CaGe₂Cl₄ (space group No. 164) by HSEsol => magnetic moment 0.00 μB per atom
NbTeSe (space group No. 186) by DFT-LDA => magnetic moment 0.00 μB per atom
CaTi(BO₃)₂ (space group No. 148) by r2SCAN meta-GGA => magnetic moment 0.00 μB per atom
ZnHfF6 (space group P42/m) by r2SCAN meta-GGA => magnetic moment 0.00 μB per atom
Ta2MoN3 (space group P63/mmc) by DFT (PBE) => magnetic moment 0.00 μB per atom
Na₂CdSe₂ (space group No. 14) by r2SCAN+rVV10 => magnetic moment 0.00 μB per atom
MgRh₃ (space group No. 44) by r2SCAN meta-GGA => magnetic moment 0.00 μB per atom
Lu₂NiGe₆ (space group No. 38) by r2SCAN meta-GGA => magnetic moment 0.00 μB per atom